{"compound": "substitution of Si by Al at the coincidence interface formed by the Si-terminated (111) surface of CoSi2 and the Ta-terminated (0001) surface of WC-type TaN", "system": "Γ = 1/0.86 atoms/nm², 7:12 interface supercell, twisted by 10.9°, TaN lattice strained -2.2% and -2.2%", "method": "DFT-r2SCAN", "remark": "not checked against measurements; an idealized interface, with no sites tried inside the TaN", "segregation energy at the most stable site, relative to a substitutional site in bulk CoSi2 (negative = favorable segregation) [eV]": -0.37}
{"compound": "C1 (CaF2-type) CoSi2 with Mg substituted on Co sites at the Σ11 (113)[1-10] symmetric tilt grain boundary", "system": "Co substitutional site, 0.5 Å off the boundary plane, 1 solute/0.94 nm²", "method": "DFT-r2SCAN", "remark": "not checked against measurements", "solute binding energy relative to a substitutional site in bulk CoSi2, negative if bound [eV]": -2.34}
{"compound": "Si-site S at the coincidence heterointerface of CoSi2(111) (Si termination) with Si3N4(0001) (β phase)", "system": "most compressed Si site, solute density 1/0.49 nm⁻², coincidence cell 4:1, twist 0°, ε(Si3N4) = -1.2%, -1.2%", "method": "DFT-r2SCAN", "remark": "not checked against measurements; an idealized interface, with no sites tried inside the Si3N4", "solute binding energy relative to a substitutional site in bulk CoSi2, negative if bound [eV]": 1.26}
{"compound": "S_Si substitutional defect at the coincidence-site-lattice interface of Si-terminated CoSi2(111) and Ti(0001)", "system": "one solute atom per 0.86 nm², with Ti strained -2.2% and -2.2% to fit a 7:12 surface-cell match at 10.9° rotation", "method": "DFT-PBEsol", "remark": "not checked against measurements; an idealized interface, with no sites tried inside the Ti; the partner has distorted; the interface was relaxed in a higher electronic state", "segregation energy at the most stable site, relative to a substitutional site in bulk CoSi2 (negative = favorable segregation) [eV]": -1.71}
{"compound": "S substituting for Co at the coincidence interface of Si-terminated CoSi2(111) with Si-terminated 3C-SiC(111)", "system": "substitutional solute on the Co sublattice at 1.9 Å from the interfacial plane, 1.10 nm² per solute, 9:13 supercell matching, rotation 13.9°, in-plane strain in SiC of 1.5% and 1.5%", "method": "DFT-r2SCAN", "remark": "not checked against measurements; an idealized interface, with no sites tried inside the SiC", "solute binding energy relative to a substitutional site in bulk CoSi2, negative if bound [eV]": -0.52}